Simulation summary

Formula	System	Theory	Remark	Result
InGaZnO₄ (amorphous, low density, 4.75 g/cm³)	Ga atom (bonded to 4 O at 1.78 to 1.92 Å), no defects, quench #5	r2SCAN	such values missed their lab check; a learned potential made the glass	quadrupole coupling C_Q of ⁷¹Ga -21.5 MHz; field-gradient asymmetry η 0.46
amorphous indium gallium oxide with an atomic In:Ga ratio of 3:1	Ga atom (bonded to 4 O; 3.91 Å from the defect) at an O vacancy holding one H (charge +1; as H on metal; the missing O was bonded to 1 In and 2 Ga; nearest metals Ga at 2.1 Å, In at 2.3 Å, Ga at 2.7 Å, Ga at 3.3 Å and In at 3.5 Å)	LAK on r²SCAN geometries	such values missed their lab check; a learned potential made the glass	quadrupole coupling C_Q of ⁷¹Ga 32.3 MHz